First-principles data

| Crystal | System | Method | Remark | Result |
|---|---|---|---|---|
| Ti(CH₃)Cl₃ on the Al-terminated (110) surface of Al₃Ti precovered with 10.7 C/nm² | surface cell area 1.4 nm² | rev-vdW-DF2 | the surface itself rearranges; the layer rearranges into a lower form than its reference; an adsorbed state may be short-lived; it may split as it lands; may include a further rebuilding of the surface | ΔΦ_ads 0.00 eV; highest-frequency harmonic mode of the adsorbate 2994 cm-1 |
| SiF₄ adsorbate on the clean (111) surface of aluminum | not dissociated, surface concentration 0.91E14 cm-2 | r2SCAN+rVV10 | - | change in work function on adsorption (ΔΦ) -0.04 eV |